Simulation summary

formula  case  theory  remark  binding energy (positive if bound) relative to 2 separate atoms of interstitial H 5.0 Å into the Al0.25Ga0.75N (Fermi level at the VBM of GaN) [eV]  binding energy (positive if bound) relative to 2 separate atoms of interstitial H 5.0 Å into the Al0.25Ga0.75N (Fermi level at mid-gap of GaN) [eV]  binding energy (positive if bound) relative to 2 separate atoms of interstitial H 5.0 Å into the Al0.25Ga0.75N (Fermi level at the CBM of GaN) [eV]
N vacancy with added 2 H near the interface of pseudomorphic Al0.25Ga0.75N on GaN(0001)  1.0 Å into the Al0.25Ga0.75N from interface 1, the Ga face, (0001), of GaN against Al0.25Ga0.75N  HSE06  one site in one model; not checked against measurements  -0.76  1.37  2.96